[PET-OMat-S (machine-learned potential)] triclinic Cd4Mg3S4Se3 in No. 1, Te_S (next to 1 Cd and 3 Mg), 1 in every 8 substituted: substitution energy = 1.00 eV
[LDA] monoclinic In2Y4O in No. 11, P_O, 1 in every 4 substituted (remark: doubtful: it includes the strain energy of another functional's geometry): substitution energy = 4.87 eV
[HSE06] rhombohedral Pd6Ca2Si in No. 166, Pb_Si, 1 in every 4 substituted: substitution energy = 2.61 eV
[SevenNet-0 (machine-learned potential)] trigonal Rb2Sb2Al2O7 in No. 164, F_O (5-fold site), 1 in every 14 substituted: substitution energy = -0.26 eV
[vdW-DF2] monoclinic SnNb5 in No. 12, Sb_Sn, 1 in every 4 substituted: substitution energy = -0.03 eV
[r2SCAN+rVV10] orthorhombic Rh4RuV3 in No. 38, Mn_V (site 1 of 3), 1 in every 12 substituted (remark: doubtful: it includes the strain energy of another functional's geometry): substitution energy = 0.06 eV
[r2SCAN+SOC] Y5Ag in P4/mmm, Ta substituting for Y (site 1 of 3), 1 in 20 (remark: doubtful): substitution energy = 1.28 eV
[r²SCAN] tetragonal GaPd2MgSr in No. 119, Al_Ga, 1 in every 5 substituted: substitution energy = -0.07 eV
[r²SCAN] Bi2Fe4O9 in Pbam, As substituting for Bi, 1 in 4 (remark: not the ground state): substitution energy = 0.10 eV
[HSE06] orthorhombic Pt3Si, Cu_Pt (site 2 of 2), 1 in every 24 substituted (remark: doubtful: it includes the strain energy of another functional's geometry): substitution energy = 0.49 eV
[TM] cubic AlCu2Ti in No. 225, Co_Al, 1 in every 8 substituted (remark: doubtful: it includes the strain energy of another functional's geometry): substitution energy = 1.14 eV
[TM] Sr3LaTaAl3O12 in Amm2, Sn substituting for Al (site 2 of 2), 1 in 6 (remark: doubtful: it includes the strain energy of another functional's geometry): substitution energy = 2.26 eV
[mBEEF] hexagonal ZnTe in No. 181, Co_Zn, 1 in every 12 substituted (remark: doubtful: it includes the strain energy of another functional's geometry): substitution energy = 0.87 eV
[AM05] orthorhombic ordered Ge0.9375Si0.0625 in No. 42, Al_Ge (site 4 of 5), 1 in every 30 substituted (remark: doubtful: it includes the strain energy of another functional's geometry): substitution energy = 0.43 eV
[MACE-MPA-0 (machine-learned potential)] monoclinic Au3Pd8 in No. 12, Ag_Au (next to 12 Pd), 1 in every 9 substituted: substitution energy = 0.14 eV
[r²SCAN] Al2MgSe4, Ge_Al in a sheet, 1 in every 8 substituted: substitution energy = 2.59 eV
[MACE-MPA-0 (machine-learned potential)] rhombohedral Sn4Rh3 in No. 166, Co_Rh (next to 2 Rh and 6 Sn), 1 in every 12 substituted: substitution energy = 1.02 eV
[HSE06] monoclinic BiSn3Cu4Ni6 in No. 8, Ga_Sn (8-fold site), 1 in every 9 substituted: substitution energy = -0.46 eV
[HSE06] monoclinic MoCaSiO5 in No. 15, Bi_Si, 1 in every 4 substituted (remark: doubtful: the run may have ended in a false, metastable or unconverged electronic or spin state): substitution energy = 7.52 eV
[PET-OMAD-S+D3(BJ) (machine-learned potential)] In6Ga2As5Sb3 in Cm, P substituting for Sb (site 2 of 3), 1 in 6: substitution energy = -0.18 eV
[PET-OMat-S (machine-learned potential)] trigonal Ni2ScB in No. 153, Co_Ni, 1 in every 18 substituted: substitution energy = 0.15 eV
[r2SCAN+rVV10] trigonal Sc2GeSb2Te7 in No. 164, Se_Te (next to 3 Sc), 1 in every 21 substituted: substitution energy = -0.75 eV
[MACE-MPA-0 (machine-learned potential)] tetragonal Ir3Si in No. 140, Ta_Ir (13-fold site), 1 in every 24 substituted: substitution energy = -0.96 eV
[HSE06] orthorhombic AlZn4Au3Sr2 in No. 21, Ga_Au (5-fold site), 1 in every 9 substituted (remark: doubtful: the cells may differ in a second way, such as a distortion that only some of them made, so their differences needn't come from the stated change): substitution energy = 0.46 eV